First-principles data

Within DFT-r2SCAN, an In atom (bonded to 5 O; 2.75 Å from the defect) at interstitial H (charge -1; as a hydroxyl; nearest metals Zn at 2.4 Å, Ga at 2.5 Å, In at 2.6 Å, In at 2.7 Å and In at 2.8 Å) in amorphous indium gallium zinc oxide with an atomic ratio of In:Ga:Zn = 5:1:3 (remark: such values missed their lab check, which had only other elements; a learned potential made the glass; metals trap two of the electrons, and in HSE06 such forms are almost never as stable as charge +1) is found to have a nuclear quadrupole interaction constant C_Q(¹¹⁵In) of -377 MHz and an EFG asymmetry parameter η of 0.72.
The reaction [C4H9S]* + SiH3(NiPr2) → NiPr2* + [C4H9S]SiH3 (SiH3(NiPr2) = (diisopropylamino)silane) at a full inhibitor layer of butanethiol (bound by BuSH → C4H9S* + ½ H2; 6.1 per nm²), less one molecule per cell, on clean (111) facet of Cu (supercell area 1.48 nm², p_gas = 10 Pa) was studied in transition-state theory on optB88-vdW//r2SCAN+rVV10 (remark: not checked against measurements; a surface atom is drawn up, over an unknown barrier; from a constrained structure, not a true saddle; the final products' energy is unknown; with estimated vibrations), where its log10 of the site-normalised net rate (s⁻¹) at 150 °C, parallel reactions not considered equals -32.7, its log10 of the site-normalised net rate (s⁻¹) at 250 °C, parallel reactions not considered equals -26.7 and its log10 of the site-normalised net rate (s⁻¹) at 350 °C, parallel reactions not considered equals -22.6.
interstitial F in amorphous In-Ga-Zn oxide (In:Ga:Zn = 1:3:6) (charge -1, as a fluoride ion, with F bonded to Zn at 2.00 Å, Zn at 2.19 Å, Zn at 2.26 Å) was studied in DFT-r2SCAN (remark: a learned potential made the glass), where its highest harmonic frequency from a partial Hessian of the defect atoms only equals 320 cm^-1 and its q_Bader of that F equals -0.81 e.
Within r2SCAN+rVV10, a C atom (bonded to 3 H and C) of intact adsorbed EtSH on bare cubic TaN(100), distorted (coverage 0.65 per nm²) (remark: the thin slab distorts; the surface is metastable, as it has a lower form) is found to have an internuclear distance of the carbon-hydrogen bond of 1.09 Å, an internuclear distance of the carbon-carbon bond of 1.51 Å and a height relative to the topmost heavy atom of the surface before adsorption of 4.1 Å.
Within transition-state theory on rev-vdW-DF2//r2SCAN+rVV10 (no better than guessing on published processes), the initial uptake of RuO4 after the inhibitor C6H6 (100 Pa; a layer with a one-molecule gap in each cell wherever it stays) on bare Ru(0001) surface versus a methylated amorphous SiO2 surface used to model SiOCH, with 2.8 Si-CH3 and 1.4 OH per nm² (precursor pressure at the surface 10 Pa) (remark: this method missed its lab check on sticking probabilities; first steps on ideal surfaces, not a film's selectivity; one patch of a glass that a learned potential made; the slab may have a lower form; this approach missed its lab check on selectivity; uptake on Ru(0001) may be too high; uptake on SiOCH may be too low) is found to have a base-10 logarithm of the uptake rate on Ru(0001) relative to SiOCH at 150 °C of 13.8.
Within ωB97M-V//ωB97X-D3(BJ), the gas-phase dissociation Hacac⁻ → CH3CCHC(O)CH3⁻ + OH (parent molecule: acetylacetone (enol)) (remark: not checked against measurements; more diffuse functions might bind the anion more; the ion is at best metastable; a dipole-bound anion wouldn't show in this basis) is found to have a 0 K dissociation energy of 3.49 eV.
Within TASK, a Si vacancy near the interface of coherently strained Si0.75Ge0.25 on a Si(001) substrate (in Si0.75Ge0.25, 3.4 Å from interface 1, bonded to 4 Si atoms) (remark: one site in one model; one charge is only metastable; a nearby site is lower; a lower state of another sort isn't counted; the same calculation in HSE06 missed its lab check) is found to have a +1/0 trap level above the Si0.75Ge0.25 valence band edge of -0.32 eV and a -1/-2 trap level above the Si0.75Ge0.25 valence band edge of -0.09 eV.
VZn3 (space group Pm-3m) was studied in optB88-vdW//rev-vdW-DF2 (remark: not checked against measurements), where its E_f equals -0.05 eV per atom.
Within PBEsol Born charges, the cell's unreacted O-H bonds (1, held in place) around the step O-H* + MoOCl4 → O-MoOCl3* + HCl on (101) surface of α-cristobalite SiO2 with 4.9 Q³ silanols/nm² (1.6 nm² surface cell) (remark: not checked against measurements; the product may have lower forms; rough, from few k-points) is found to have a total infrared stretching intensity after the reaction step, polarised perpendicular to the surface of 2 km/mol.
Within r2SCAN+rVV10, ZrO2:Al (Pca2₁, 6.25% cation-site substitution, 1.56% of O sites vacant for charge balance) (zero stress, one Zr30Al2O63 SQS supercell, best unconstrained minimum-energy path found for switching 32 f.u.) (remark: not checked against measurements) is found to have a switching barrier E_b of 23.9 meV per formula unit.
Within DFT-r2SCAN, a free-standing (110) nanofilm (thickness 0.2 nm) of Al1 Ni1 (space group Pm-3m) (conduction along [001] at 300 K, thickness of 1 atomic plane) (remark: not checked against measurements) is found to have a ballistic conductance per unit width at E − E_F = -0.2 eV of 2.60 G₀/nm, a ballistic conductance per unit width at E − E_F = -0.1 eV of 2.28 G₀/nm, a ballistic conductance per unit width at E − E_F = +0.1 eV of 2.14 G₀/nm and a ballistic conductance per unit width at E − E_F = +0.2 eV of 2.25 G₀/nm.
O-site N in rock-salt MgO (charge state +1, 2 unpaired electrons, free-carrier scattering neglected, defect concentration 1 × 10²⁰ cm⁻³) was studied in PBEsol (partly with r2SCAN force constants) + T-matrix and Boltzmann transport (remark: the same calculation in r2SCAN missed its lab check on dopants that give free carriers; leaves out scattering by the defect's spin or reorientation; sensitive to a small gap between the defect's levels), where its LTC at 300 K with the defect modelled solely by its mass difference ΔM equals 54.1 W/(m·K).
A N vacancy in beta-Si3N4 (N site, CN = 3 (Si), d_avg = 1.73 Å, M = 1 μB (q = +2), 0 μB (q = +1)) was studied in DD-r2SCAN (remark: one charge is never the lowest (negative U); from an extrapolated curve; such barriers missed their lab check, and real ones can be far lower), where its classical hole-capture energy barrier from the crossing of the configuration-coordinate curves, initial charge +1 equals 0.10 eV and its Marcus barrier for hole capture in charge state +1 equals 0.11 eV.
A C atom (bonded to H, 2 C and Ru; C-C 1.42 to 1.43 Å, C-Ru 2.22 Å; one of 3 alike) of intact adsorbed Ru(EtCp)2 on bare RuAl(110) (coverage 1.00 per nm²) was studied in RPBE ΔSCF on r2SCAN+rVV10 geometries (remark: not checked against measurements; partly dissociated, with a bond stretched by over 18%; at best metastable, as a reacted form is lower; a charge-transfer final state, so the main line may lie higher), where its ΔE_B(C 1s) after adding the work function Φ of the adsorbate-free surface, relative to C bound to H, 2 C and Ru in gaseous (EtCp)2Ru (1.43, 1.43 and 2.18 Å from its non-H neighbors) equals -0.38 eV.
Within r2SCAN-D4//PBE0-D3(BJ), the gas-phase reaction ZnCl(NHEt) → ZnCl + NHEt (remark: not checked against measurements) is found to have a bond dissociation enthalpy at 298 K of 290.9 kJ/mol.
Within DFT-r2SCAN, an O atom (bonded to 4 Zn at 1.92 to 2.01 Å) in amorphous indium-zinc oxide (1:3 In:Zn) (sample 1, generated by quenching, no defect introduced) (remark: such values missed their lab check; a learned potential made the glass) is found to have a C_Q(¹⁷O) of 1.59 MHz and an EFG asymmetry parameter η of 0.62.
Within harmonic transition-state theory on rev-vdW-DF2, the reaction Ti(N(CH3)2)3(Cp)* → Ti(cyclo[CCHCHCHCH])(N(CH3)2)3* + H* on Si-terminated C49-TiSi2(021) (axes a < c < b) (remark: this method missed its lab check on barriers) is found to have a log10 of the forward rate constant in s⁻¹ at 200 °C of 5.5, a log10 of the forward rate constant in s⁻¹ at 300 °C of 6.8, a log10 of the forward rate constant in s⁻¹ at 400 °C of 7.7, a 300 °C reverse rate constant per site at unit coverages, log10(k/s⁻¹) of 3.2 and a log10 of the reactive uptake coefficient per gas-surface collision at T = 300 °C of -4.0.
An inhibitor layer of 1,2,4-triazole (bound by triazole → C2H2N3* + ½ H2) on clean TiN(100) (surface cell area 1.78 nm²) was studied in rev-vdW-DF2//r2SCAN+rVV10 (remark: r2SCAN+rVV10 missed its lab check on layers' densities and losses), where its mean reaction energy of the molecules added between 3.9 and 4.5 per nm² equals -1.73 eV, its mean reaction energy of the molecules added between 4.5 and 5 per nm² equals -1.26 eV, its mean reaction energy of the molecules added between 5 and 5.6 per nm² equals -1.11 eV and its mean reaction energy of the molecules added between 5.6 and 6.2 per nm² equals 1.27 eV.
Within optB88-vdW//rev-vdW-DF2, BHOH adsorbed on the Mo (110) facet (remark: the same calculation in rev-vdW-DF2 missed its lab check) is found to have an energy of formation from BH3(g), H2O(g) and H2(g) of -2.86 eV.
Ti substituting for one Si atom at a depth of 4.2 Å in Si-terminated RhSi(011) (MnP structure) (b < a < c setting) was studied in rev-vdW-DF2, where its vertical offset of Ti above the highest atoms of the clean substrate equals -4.22 Å, its deviation of the titanium atom from the regular lattice position equals 0.09 Å, its nearest Ti–Rh separation equals 2.43 Å, its nearest Ti–Si separation equals 2.73 Å, its Bader charge of the titanium atom equals 1.34 e and its largest atomic displacement in the host lattice equals 0.18 Å.
In on a lattice site adjacent to Zn on a lattice site in diamond cubic Si (charge 0, spin 1/2, about Cs symmetry, nucleus: Si with 1 Zn at 2.32 Å and 3 Si at 2.33 to 2.36 Å, 4.07 Å from the atom with the most spin) was studied in DD-PBE0 on HSE06 geometries (remark: the cell is far too small for this state; rough, as it's sensitive to the k-mesh; the isotropic part lacks core polarization), where its ²⁹Si isotropic hyperfine coupling constant equals 8.45 MHz and its axial component b of the ²⁹Si hyperfine tensor (A∥ = a + 2b) equals -1.18 MHz.
Within ωB97M-V//ωB97X-D3(BJ), gaseous MoO2Br (name: bromodioxomolybdenum) (remark: not checked against measurements; a ground state's spin is unsure) is found to have an adiabatic electron affinity (EA_a) of 2.66 eV and a VDE (anion) of 3.01 eV.
cubic rocksalt (B1) Al0.67Sc0.33N doped with hafnium on 12.5% of the cation sites, charge-balanced by vacancies on 4.17% of the cation sites (zero external stress, random alloy modelled by one Al24Sc16Hf6N48 SQS) was studied in r2SCAN+rVV10, where its effective coordination number of Al equals 5.7, its mean bond distance of Al to its bonded neighbours equals 2.078 Å, its effective coordination number of Sc equals 5.9, its mean bond distance of Sc to its bonded neighbours equals 2.184 Å, its effective coordination number of Hf equals 5.8 and its mean bond distance of Hf to its bonded neighbours equals 2.158 Å.
Within DFT-PBEsol, wurtzite GaN alloyed with Lu at 16.7% of the cation sites ((0001) layer biaxially strained by -2%, one Ga40Lu8N48 quasirandom cell, no configurational averaging) (remark: not checked against measurements) is found to have a lattice parameter a of 3.203 Å and a unit-cell parameter c of 5.319 Å.